Calculations on an In atom (neighbours O at 2.07, 2.08, 2.13, 2.17 and 2.23 Å; nearest metal In at 3.24 Å; 4.49 Å from the defect) at an O vacancy (charge +1; the missing O was bonded to 2 In and 1 Ga; nearest metals Ga at 1.8 Å, In at 2.3 Å, In at 2.4 Å, Ga at 3.2 Å and In at 3.4 Å) in a-InGaZnO4 at a low density of 5.24 g/cm³ with HSE06 on r2SCAN geometries (remark: not checked against measurements; a learned potential made the glass; this method's Ga and In couplings were 30 to 70% too small in two measured radicals; the isotropic part lacks core polarization; this form is never the stable one in HSE06) yield an isotropic hyperfine constant A_iso of ¹¹⁵In of 77.5 MHz, a ¹¹⁵In A-tensor principal value (smallest by absolute value) of 75.8 MHz, a ¹¹⁵In hyperfine coupling tensor principal component (intermediate in magnitude) of 75.9 MHz and a largest-magnitude principal value of the ¹¹⁵In hyperfine tensor of 80.8 MHz.
Calculations on the loss of one H atom from adsorbed CH3CH2CH2CH to the Rh(211) surface, leaving CH3CH2CH2C* and H* with rev-vdW-DF2 (remark: not checked against measurements) yield a reaction energy at infinite separation of the adsorbed species of -0.56 eV.
Calculations on gaseous SnHCl3⁻ (doublet, anion of: trichlorohydridotin) with ωB97X-D3(BJ) yield an E_ZPE of 0.248 eV, a lowest vibrational frequency in the harmonic approximation of 6 cm⁻¹ and an ω_max (harmonic) of 1848 cm⁻¹.
Calculations on pseudomorphic Pd on Ta(110) (3 monolayers) with r2SCAN+rVV10 yield a vacuum level relative to the Fermi level of 5.00 eV, a minimum first-layer–substrate Ta distance of 2.66 Å, a Bader charge per atom in the first layer of -0.45 e, an unsigned Hirshfeld spin moment per atom in the outermost layer of 0.31 μB and a top-layer ε_d relative to E_F of -1.60 eV.
Calculations on the band of the Si-O stretch of O bonded to Mo and Si (mixed with the symmetric Mo-O stretch of O bonded to Mo and Si; one mode per cell) at the reacting site after the step O-H* + O-MoCl4* → (O)2MoCl3* + HCl (earlier: MoCl5 binds at O-H and loses Cl as HCl) on amorphous SiO2 surface model (OH coverage = 4.1 nm⁻²) (simulation cell of 1.5 nm²) with r2SCAN+rVV10 (remark: not checked against measurements; one small patch, and a learned potential made the glass; the product may have lower forms) yield an integrated IR absorption intensity per cell, polarised along the surface normal of 460 km/mol.
With HSE06//r2SCAN+rVV10, we obtain for the reaction O(surface) + F2(g) → 2 F(surface) + 1/2 O2(g) on fluorinated α-Al2O3(0001) (15.3 bridging F nm⁻²) after exchange of 2.9 O nm⁻² for 2 F apiece (cell area 1.37 nm²) (remark: not checked against measurements; a rebuilt layer, which a real surface needn't reach) a mean energy of reaction for building up this coverage from zero of -3.63 eV.
Calculations on one Na atom on free-standing pristine monolayer h-BN (where it lands, in a periodic sheet of 72 atoms) with HSE06+rVV10 on r2SCAN+rVV10 geometries yield an E_HOMO − E_vac (atom side) of -3.21 eV and an ε_LUMO relative to E_vac on the atom's side of -1.83 eV.
With PBEsol, we obtain for a single W adatom on Mo(110) with Co in a quarter of its top layer (remark: the added element's arrangement is assumed) an energy change on exchange with a surface atom of -0.351 eV.
With HSE06 on r2SCAN geometries, we obtain for an O atom (bonded to 3 Ga; 3.63 Å from the defect) at interstitial H (charge -1; as a hydroxyl; nearest metals Ga at 2.4 Å, Ga at 2.5 Å, In at 2.6 Å, Ga at 2.7 Å and In at 2.9 Å) in amorphous oxide with a metal composition of In:Ga:Zn = 1:4:1 (remark: such values missed their lab check; a learned potential made the glass; metals trap two of the electrons, and in HSE06 such forms are almost never as stable as charge +1; includes a lasting rearrangement of the glass) a ¹⁷O NMR quadrupolar coupling parameter C_Q of 5.18 MHz.
With r2SCAN-D4//ωB97X-D3(BJ), we obtain for the gas-phase reaction Ru(C2H5)Cp(CO) + cyclo[NHSiH2NHSiH2] → RuH(cyclo[NSiH2NHSiH2])(C2H5)Cp(CO) (second reactant: a molecular model of a silazane ring of two Si; surface modeled: silicon nitride) (remark: not checked against measurements; a structure keeps a stray imaginary mode; a species has a lower, rearranged form) a Δ_rH(298 K) of 34.0 kJ/mol.
Calculations on the etch step (*Si)2(*SiCl)SiCl → (*Si)2SiCl2 + *Si (Cl moving from its neighbour; once the site has reacted with 1 Cl2) on bare Si(100) slab with p(2×2) buckled dimer rows (cell area 1.18 nm²) with HSE06-D3(BJ)//r2SCAN+rVV10 (remark: not checked against measurements; the product is barely a minimum) yield a reaction energy of 1.82 eV.
With PBE0-D3(BJ)//ωB97X-D3(BJ), we obtain for the gas-phase dissociative electron attachment e⁻ + acnac → CH3C(O)CHC(CH3)N⁻ + CH3 (parent molecule: the neutral radical of the 4-methylamino-3-penten-2-onato ligand) (remark: not checked against measurements) a reaction threshold energy from thermochemistry at 0 K of 0.84 eV.
With r2SCAN on r2SCAN+rVV10 geometries, we obtain for a Cl atom (bonded to Si; Cl-Si 2.04 Å; one of 4 alike) of intact adsorbed Si2Cl6 on a-Si3N4 with 4.3 NH2/nm² and 4.3 NH/nm² (surface coverage 0.86 nm⁻²) (remark: one small patch, and a learned potential made the glass; the surface is metastable, as it has a lower form) an initial-state Bader charge of Cl (no core hole) of -0.73 e, a Bader charge of Cl with the core hole (hole charge included) of 0.03 e, an increase in the adsorbate's Bader electron population with the core hole (an overestimate of the charge transfer) of 0.12 and a CLS_max − CLS_min for Cl 2p3/2 over like atoms (initial state) of 0.65 eV.
With HSE06, we obtain for a near-interface Ge vacancy in SiO2/Si0.75Ge0.25(001) (Si0.75Ge0.25 pseudomorphic to Si) (in the Si0.75Ge0.25, 7.7 Å away from interface 1, site bonded to 1 germanium and 3 silicon atoms) (remark: one site in one model; not converged with the cell's size; this method missed its lab check) an effective correlation energy U_eff at charge state 0 of 0.35 eV and an effective correlation energy U_eff at charge state -1 of 0.31 eV.
Calculations on the loss of one H atom from adsorbed CH3NC to the Ni(111) surface, leaving CH2NC* and H* with rev-vdW-DF2 (remark: this method missed its lab check) yield an activation energy (E_a) relative to the adsorbed reactant state of 1.15 eV.
Calculations on the reaction C6H6N* + NH3 → aniline + NH2* at a full inhibitor layer of aniline (bound by aniline → C6H6N* + ½ H2; 1.9 per nm²) on clean Ru(0001) (supercell area of 1.57 nm²) with optB88-vdW//r2SCAN+rVV10 (remark: r2SCAN+rVV10 missed its lab check on layers' densities and losses) yield a ΔE‡ (from the adsorbed state) of 0.32 eV, a TS energy relative to separated reactants of -0.53 eV, a ΔE_rxn (separated reactants → adsorbed products) of -0.59 eV, a reaction energy from the separated reactants to the separated products of 1.59 eV and a by-product desorption energy of 2.18 eV.
Calculations on the gas-phase reaction Hf(NH2)(OMe)3 → Hf(OMe)3 + NH2 with PBE0-D3(BJ) (remark: not checked against measurements) yield a bond-breaking enthalpy at 298 K of 413.8 kJ/mol and a reaction entropy ΔS_r (298 K, 1 bar) of 171 J/(mol K).
Calculations on MnP-type PdGe (r2SCAN cell and atomic positions, with c > a > b) with r2SCAN + Boltzmann transport with a constant mean free path (remark: this method missed its lab check; a component's sign depends on the scattering that is assumed; the bands' parts of the mean Hall coefficient nearly cancel, so unequal scattering could change even its sign) yield an ordinary Hall coefficient R_0 at 295 K in a weak field parallel to a (negative for electron-like carriers) of -0.480 ×10⁻¹⁰ m³/C, an ordinary R_H (B ∥ b, B → 0, 295 K) of -3.05 ×10⁻¹⁰ m³/C, an ordinary part of the weak-field Hall coefficient at 295 K for H//c (R_H < 0 if electron-like) of -0.079 ×10⁻¹⁰ m³/C and an orientation-averaged normal Hall coefficient at 295 K (low field, negative for n-type conduction) of -1.20 ×10⁻¹⁰ m³/C.
With ωB97X-D3(BJ), we obtain for gaseous MoPhCl5⁺ (doublet, rearranged, cation of: pentachloro(phenyl)molybdenum) a shortest molybdenum–carbon distance of 3.589 Å and a shortest molybdenum–chlorine distance of 2.171 Å.
With r2SCAN + defect scattering theory, we obtain for NiSi in Pnma, orthorhombic (remark: not checked against measurements; this defect holds the excess only above a site fraction of about 2e-08 at 400 °C) a dilute-limit residual resistivity increase per at.% of excess Ni, off-stoichiometry accommodated by Ni antisites on the Si sublattice of 10.5 μΩ cm.
With HSE06 ΔSCF on r2SCAN geometries, we obtain for a vacancy–N defect pair (Va_O–N_O) in HfZrO4 in Pc, monoclinic (polar orthorhombic phase, Hf and Zr in alternate (001) planes, charge +1, on the O site with 2 Hf at 2.04 to 2.13 Å and 1 Zr at 2.17 Å and the O site with 2 Hf at 2.13 to 2.25 Å and 2 Zr at 2.13 to 2.26 Å, atom: Zr with 5 O at 2.06 to 2.17 Å and 1 N at 2.13 Å, 2.1 Å from the defect) (remark: such values missed their lab check, which had only other elements) a Zr 3d binding energy shift with respect to the pristine bulk of -0.28 eV.
Calculations on F⁻ attack on the germanium model cluster GeF3-GeH3 with Ge–Ge bond rupture in aqueous solution (associative pathway, 3 additional explicit waters, etchant concentration 1 mol/L) with ωB97M-V/SMD//B3LYP-D4 (remark: this method missed its lab check; no saddle was found, so a constrained structure stands in for it) yield a ΔE_elec of TS1 (Ge-F formation) vs. separated reactants of -27.6 kJ/mol.
Calculations on CH2OH(ad) → CHOH(ad) + H(ad) on β-Mo2N(001) (Mo/N-terminated) with r2SCAN+rVV10//rev-vdW-DF2 (remark: the same calculation in rev-vdW-DF2 missed its lab check; the program warned about an electronic state) yield an activation energy (E_a) relative to the adsorbed reactant state of 0.75 eV.
Calculations on a C atom (bonded to O and Co, and to Ti of the surface) of intact adsorbed CoCp(CO)2 on clean TiN(100) (surface coverage 0.86 nm⁻²) with r2SCAN ΔSCF on r2SCAN+rVV10 geometries (remark: not checked against measurements; partly dissociated, with a bond stretched by over 18%) yield a XPS chemical shift of C 1s from C bonded to O and Co in gas-phase cyclopentadienylcobalt dicarbonyl, with the work function of the surface before adsorption added of -4.17 eV, an initial-state part of the C 1s shift (relative to C bonded to O and Co in gaseous CoCp(CO)2, after adding the adsorbate-free surface's work function) of -1.29 eV and a final-state (screening) part of the C 1s shift (relative to C bonded to O and Co in gaseous CoCp(CO)2, after adding the adsorbate-free surface's work function) of -2.88 eV.